Rb2KTeH (P4/mmm), +3% uniaxial strain along [100], other dimensions held / r2SCAN meta-GGA (remark: without LO-TO splitting) / top optical phonon 708 cm⁻¹
orthorhombic Pt5Pb (Cmmm) / r²SCAN+rVV10 / density of states within about 0.2 eV of the Fermi level 0.866 states/eV per atom
PtAg3 (Pm-3m) / HSE12s / volume 17 Å³ per atom
rhombohedral V2GaC (R-3m) / DFT (PBEsol) / lowest optical phonon at the zone centre (negative if imaginary) 131.2 cm⁻¹ / resistivity from phonons at 300 K (in the basal plane) 19.91 μΩ cm / resistivity from phonons at 300 K (along c) 20.18 μΩ cm / electron-phonon coupling constant λ 0.325 / electrons' mean free path at 300 K 6.477 nm